DFT results

Within r²SCAN ΔSCF on r²SCAN+rVV10 geometries, a surface Ge atom (bonded to 2 Ge, and to 2 O of the adsorbate; 3.6 Å below the adsorbate-free surface's top heavy atom) beside reacted RuO4 (inserted into a surface bond) on germanium (100) surface in the 2×1 reconstruction with one chlorine atom bonded to each dimer atom (coverage 0.78 per nm²) (remark: its lab check passed, but had no case like this; a 3p hole stands in for the 3d one; other products may be lower) is found to have a Ge 3d5/2 core ionization energy (relative to the vacuum level of the surface with no adsorbate, calibrated using one experimental peak) of 36.25 eV, a Ge 3d5/2 core-level shift with respect to the substrate line of 1.01 eV, a Ge 3d5/2 BE shift from the substrate line (initial-state part only) of 0.62 eV and a final-state contribution to the Ge 3d5/2 core-level shift relative to the substrate peak of 0.39 eV.
Within HSE06 ΔSCF on r²SCAN+rVV10 geometries, a surface Ge atom (bonded to 2 Si and Ge, and to Al of the adsorbate; 0.3 Å below the adsorbate-free surface's top heavy atom) beside intact adsorbed AlMe2Cl on bare Si0.5Ge0.5(100) in the p(2×2) buckled-dimer reconstruction (coverage 0.82 per nm²) (remark: its lab check passed, but had no case like this; one random arrangement of the alloy; a 3p hole stands in for the 3d one; at best metastable, as a reacted form is lower) is found to have a Ge 3d5/2 core ionization energy (relative to the vacuum level of the surface with no adsorbate, calibrated using one experimental peak) of 33.75 eV and a Ge 3d5/2 core-level shift with respect to the substrate line of -0.19 eV.